[harmonic transition-state theory on optB88-vdW//rev-vdW-DF2] surface reaction SiHI_ads → SiH_ads + I_ads on C54-type TiSi2(131) terminated by both Si and Ti atoms (axis convention a < b < c) (remark: the same calculation in rev-vdW-DF2 missed its lab check on barriers): log10 of the forward rate constant in s⁻¹ at 200 °C = 12.1, log10 of the forward rate constant in s⁻¹ at 300 °C = 12.1, log10 of the forward rate constant in s⁻¹ at 400 °C = 12.2, base-10 logarithm of the per-site reverse rate constant in s⁻¹ at 300 °C and unit coverages = 7.2
[transition-state theory on r2SCAN+rVV10] bare W(110), reaction MoCl5 → MoCl4* + Cl* at a full inhibitor layer of 1-hexene (bound by BuCHCH2 → C6H11* + ½ H2; 3.4 per nm²), 1.48 nm² cell, gas at 10 Pa (remark: not checked against measurements; from a constrained structure, not a true saddle; other bonds change too; the adsorbed precursor is ionized, so this holds only at about one per cell; the inhibitors move aside, over an unknown barrier; the rate leaves out the wait in a deeper state, so may be far too fast; the top may be a constrained point on the way into the layer; with estimated vibrations): log10(net TOF / s⁻¹) at 250 °C, without competing reactions = 4.1, log10(net TOF / s⁻¹) at 400 °C, without competing reactions = 4.1, log10(net TOF / s⁻¹) at 550 °C, without competing reactions = 4.0
[ωB97X-D3(BJ)] protonolysis reaction MoCl5(g) + HI(g) → MoCl4I(g) + HCl(g): ΔS of reaction at 1 bar and 298 K = -1.6 J/(mol K), ΣZPE(products) − ΣZPE(reactants) = 1.6 kJ mol⁻¹
[r2SCAN+rVV10//rev-vdW-DF2] CH3C(C)CHC(CH2)CH2 adsorbed on Ru(10-15) (remark: the same calculation in rev-vdW-DF2 missed its lab check): formation energy relative to CH4(g) and H2(g) = 4.99 eV
[r2SCAN-D4//ωB97X-D3(BJ)] gas-phase dissociation Ti(C5Me5)(OMe) → Ti(OMe) + C5Me5 (remark: not checked against measurements; a ground state's spin is unsure): bond dissociation energy (BDE) at 0 K = 4.18 eV
[B2GP-PLYP-D3(BJ)//ωB97X-D3(BJ)] the gas-phase dissociative ionization e⁻ + Re(NMe2) → Re + NMe2⁺ + 2 e⁻ (remark: not checked against measurements; a ground state's spin is unsure; the ion is taken intact, though it has a lower isomer): thermodynamic threshold (T = 0 K) = 11.14 eV
[a collision-limit estimate on ωB97M(2)//PBE0-D3(BJ)] gas-phase reaction Si(NH2)2(NMe2)2 → Si(NH2)2(NMe2) + NMe2 (remark: not checked against measurements): log10 of an upper bound on the high-pressure rate constant in s⁻¹ at 200 °C = -25.4, log10 of an upper bound on the high-pressure rate constant in s⁻¹ at 300 °C = -17.3, log10 of an upper bound on the high-pressure rate constant in s⁻¹ at 400 °C = -11.7
[rev-vdW-DF2//r2SCAN+rVV10] amorphous HfO2 with 6.7 OH per nm², reaction [C2H5S]* + HfCl4 → Cl* + [C2H5S]HfCl3 at a full inhibitor layer of ethanethiol (bound by EtSH + OH* → C2H5S* + H2O; 3.3 per nm²), less one molecule per cell,, 1.19 nm² cell (remark: not checked against measurements; one patch of a glass that a learned potential made): overall reaction energy, separated reactants to separated products = 0.13 eV
[DD-PBE0 on HSE06 geometries] 4H-SiC (P63mc), interstitial Fe, 4H polytype, charge +1, spin 3/2, about C3v symmetry, nucleus: Si with 4 C at 1.88 to 1.90 Å, 3.87 Å from the atom with the most spin, mean of 3 alike: net unpaired spin inside the atomic Voronoi polyhedron = 0.011 electrons
[r2SCAN+rVV10] gadolinium- and cerium-doped Pca2_1 HfO2 with the two dopants on 6.25% and 3.12% of the cation sites respectively and 1.56% of the O sites vacant for charge compensation, 0 GPa, Hf29Gd2CeO63 quasirandom supercell, single configuration: density = 10.195 g/cm^3, effective polar phonon wavenumber = 298 cm-1
[RPBE//rev-vdW-DF2] MoBr3 adsorbed on Br-precovered Mo(110) with 5.3 Br atoms per nm², surface cell area 1.12 nm² (remark: the same calculation in rev-vdW-DF2 missed its lab check on clean surfaces): adsorption energy E_ads (negative = bound) = -1.84 eV
[HSE06 on r2SCAN geometries] amorphous In-Ga-Zn oxide (In:Ga:Zn = 4:1:1), In atom (bonded to 5 O; 3.31 Å from the defect) at an O vacancy holding one H (charge -1; as H on metal; the missing O was bonded to 3 In and 1 Zn; nearest metals Ga at 1.7 Å, In at 1.7 Å, In at 2.5 Å, In at 2.9 Å and Zn at 3.2 Å) (remark: such values missed their lab check, which had only other elements; a learned potential made the glass; metals trap two of the electrons, and in HSE06 such forms are almost never as stable as charge +1; the sign means little, as η is near 1): nuclear quadrupole interaction constant C_Q(¹¹⁵In) = 69 MHz
[HSE06] Br on Se's site in free-standing monolayer 1T-PtSe2 (remark: a hybrid suits the metal reservoir poorly; not checked against measurements): formation energy of the neutral defect relative to solid Br and solid Se = 0.81 eV
[r²SCAN] low-density amorphous InGaZnO4 (5.53 g/cm³) with one O atom replaced by F, oxygen site, original nearest neighbors: Ga 1.86 Å, Zn 1.96 Å, In 2.11 Å (remark: a learned potential made the glass; not checked against measurements; one site in one model; in a larger cell the conduction band may take its electrons; includes a lasting rearrangement of the glass): Ec − ε(+1/-1) = -0.39 eV
[PBE0-D3(BJ)] gas-phase reaction SeF2 + H2O → SeF(OH) + HF (remark: not checked against measurements; the barrier from the reactants' complex may be much higher): enthalpy of activation, ΔH‡, at T = 298 K for a single step, with separated reactants as the zero of enthalpy = 95.9 kJ mol⁻¹, entropy change from separated reactants to the transition state of one step (298 K, 1 bar) = -147 J/(mol K)
[scalar-relativistic CCSD(T)] isolated neutral F–Mo atom pair, lowest-energy electronic solution found, vs. two non-interacting atoms (remark: not checked against measurements): interaction energy at a separation of 0.3 Å = 2943.1 eV, interaction energy at a separation of 0.35 Å = 1999.9 eV, interaction energy at a separation of 0.4 Å = 1413.5 eV, interaction energy at a separation of 0.45 Å = 1031.7 eV, interaction energy at a separation of 0.5 Å = 767.7 eV, interaction energy at a separation of 0.6 Å = 425.2 eV